Compound  Symmetry  Case  Method  Remark  Formation enthalpy [eV/atom]  experiment
TiZnCu2Se4  I-42m  -  DFT-PBEsol  -  -0.55  -
Al5RhCo  R3m  -  PET-OMat-S (machine-learned potential)  -  -0.32  -
double perovskite strontium copper tellurate  -  -  DFT-r2SCAN  -  -2.08  -
NiSi2P3  Cm  Cm atomic arrangement  BEEF-vdW  -  -0.21  -
Ni2Co2RuSi10  R3m  -  DFT-r2SCAN  -  -0.39  -
Al4Ir2Co  C2/m  -  RPA@PBEsol  doubtful: it includes the strain energy of another functional's geometry  -0.38  -
GaInSe2Te  Cm  -  r2SCAN+D3(BJ)  -  -0.50  -
Hg2Pb3Te5  R-3m  -  DFT-r2SCAN  -  -0.31  -
ordered AgInS1.5Te0.5  C2  -  DFT (LDA)  doubtful: it includes the strain energy of another functional's geometry  -0.39  -
Mg2La2Sb2C  I4/mmm  -  r2SCAN-L  doubtful: it includes the strain energy of another functional's geometry  -0.81  -
Au8Ni  I4/mmm  -  DFT-PBEsol  -  0.03  -
Pb2B2SiO7  P-42_1m  -  DFT (LDA)  doubtful: it includes the strain energy of another functional's geometry  -2.34  -
ZnSiSbP  I2_12_12_1  -  MACE-MPA-0 (machine-learned potential)  -  -0.09  -
ordered Mg0.2Zn0.8S0.6Se0.4  Imm2  -  WC  doubtful: it includes the strain energy of another functional's geometry  -0.85  -
scheelite-type barium tungstate  -  relaxed from I41/a  DFT (LDA)  doubtful: it includes the strain energy of another functional's geometry  -2.95  formation enthalpy = -407.7 kcal/mol (298 K)
CdNaPS4  I-4  -  DFT-HSE06  -  -0.68  -
Pd2CoMn3  P4/mmm  -  PET-OMat-S (machine-learned potential)  -  -0.14  -
ordered Mg0.8Zn0.2Se0.2Te0.8  I-4m2  -  PET-OMAD-S (machine-learned potential)  -  -0.81  -
CuAgCo6  C2/m  -  SevenNet-0 (machine-learned potential)  -  0.25  -
Sr2CN2H2  P-3m1  -  DFT-PBEsol  -  -0.74  -
ordered In0.25Ga0.5Al0.25As  I-4  -  DFT-r2SCAN  -  -0.48  -
silver aluminum sulfide  P4_2/m  -  DFT-HSE06  -  -0.84  -
PbHf2KS6  C2/c  -  DFT-PBEsol  -  -1.17  -
AgTl5  P4/mmm  -  DFT-HSE06  doubtful: it includes the strain energy of another functional's geometry  0.06  -
ordered Mg0.4Hg0.6S  I-4m2  -  rSCAN  -  -0.78  -
LiHfRhSn  F-43m  -  DFT-PBEsol  -  -0.76  -
Al6N2P3Sb  Pm  -  DFT-HSE06  doubtful: it includes the strain energy of another functional's geometry  -0.62  -
NiCo4Si5  P4/m  -  AM05  doubtful: it includes the strain energy of another functional's geometry  -0.57  -
Ag3LiNa2C6  R32  -  DFT (LDA)  -  0.65  -
Pb2H7NS  Cc  -  DFT (LDA)  doubtful: it includes the strain energy of another functional's geometry  -0.15  -
In4NAs2Sb  P-4m2  -  DFT (LDA)  doubtful: it includes the strain energy of another functional's geometry  -0.05  -
BiSbO2Se  Cmmm  -  optB86b-vdW  doubtful: it includes the strain energy of another functional's geometry  -1.09  -